{"compound": "FeB-type HfSi", "system": "(100) in-plane biaxial strain of +1.5%", "method": "HSE06", "remark": "without LO-TO splitting", "highest zone-center phonon frequency [cm⁻¹]": 392}
{"compound": "Sc₂N (scandium nitride)", "space_group": "P3̄m1", "method": "rMS-RPBEl", "volume [Å³ per atom]": 16.6}
{"compound": "chalcopyrite BeSiN₂", "system": "(110) in-plane biaxial strain of +2%", "method": "HSE06", "computed band gap [eV]": 4.88}
{"compound": "PbTiO₃ (lead titanium oxide)", "space_group": "P2₁/m", "experiment": "PbTiO3 (distorted CaTiO3 type, P4mm): formation enthalpy -286.5 kcal/mol (298 K)", "method": "MACE-MPA-0 (machine-learned potential)", "formation energy [eV per atom]": -2.48}
{"compound": "intermetallic ZrIr₂Ni", "space_group": "P4/mmm", "method": "r2SCAN", "volume [Å³ per atom]": 14.7}
{"compound": "ordered HfPtZn₀.₅Hg₀.₅", "space_group": "C2/m", "system": "(001) in-plane biaxial strain of +1.6%", "method": "HSE06", "density of states within about 0.2 eV of the Fermi level [states/eV per atom]": 0.239, "energy relative to the unstrained cell [meV/atom]": 7.219, "mean in-plane stress, positive in tension [GPa]": 3.837}
{"compound": "ordered Mg₀.₅Cd₀.₅S₀.₅Se₀.₅", "space_group": "P3m1", "method": "r2SCAN", "volume [Å³ per atom]": 25.7}
{"compound": "Ga₃NAs₂", "space_group": "P3m1", "method": "SG4", "remark": "without LO-TO splitting", "highest zone-center phonon frequency [cm⁻¹]": 596}